Cs3ScCl6 (C2/c, monoclinic)
functional: r²SCAN+rVV10
CBM effective mass: 12.00 m₀

ReO3-type WO3
functional: r2SCAN
CBM effective mass: 0.28 m₀
measured: WO3 (P21/c): electron mass = 0.9 m_e (298 K, approximate value)